{"formula": "AlCl4Sb2Se2", "sg": "P-1, No. 2", "xc": "r²SCAN", "bulk modulus [GPa]": 10}
{"formula": "CoNb4Pt3", "sg": "Pmm2, No. 25", "xc": "r²SCAN", "largest atomic moment [μB]": 1.57, "magnetisation [T]": 0.06, "size of the spin polarisation at Fermi level [%]": 2, "lead of parallel spins over the best other order [meV per magnetic atom]": -45}